Calculated properties

gaseous SF2Cl, name: chlorodifluorosulfur
functional: G0W0@ωB97X-D3(BJ)//ωB97X-D3(BJ)
remark: not checked against measurements
binding energy of occupied level 13, counted from the highest, with levels of like energy grouped: 19.3 eV
binding energy of occupied level 14, counted from the highest, with levels of like energy grouped: 23.8 eV
binding energy of occupied level 15, counted from the highest, with levels of like energy grouped: 26.4 eV
binding energy of occupied level 16, counted from the highest, with levels of like energy grouped: 37.5 eV
binding energy of occupied level 17, counted from the highest, with levels of like energy grouped: 39.8 eV

gaseous Rh(OAc), name: (acetato)rhodium
functional: G0W0@ωB97X-D3(BJ)//ωB97X-D3(BJ)
remark: not checked against measurements
binding energy of occupied level 13, counted from the highest, with levels of like energy grouped: 14.0 eV
binding energy of occupied level 14, counted from the highest, with levels of like energy grouped: 15.4 eV
binding energy of occupied level 15, counted from the highest, with levels of like energy grouped: 15.6 eV
binding energy of occupied level 16, counted from the highest, with levels of like energy grouped: 17.6 eV
binding energy of occupied level 17, counted from the highest, with levels of like energy grouped: 23.6 eV
binding energy of occupied level 18, counted from the highest, with levels of like energy grouped: 29.4 eV